Computed values

DFT-PBEsol gives cubic La3YAl4O12 in Im-3m, cubic (remark: doubtful: the cell and its end members may not have kept one structure) a ΔH_mix relative to LaAlO3 (Pm-3m) and YAlO3 (Pm-3m) of 3.051 meV atom⁻¹.
WC gives trigonal La2YAl3O9 in P-3m1, trigonal (remark: doubtful: it includes the strain energy of another functional's geometry) a ΔH_mix relative to LaAlO3 (Pm-3m) and YAlO3 (Pm-3m) of 4.825 meV atom⁻¹.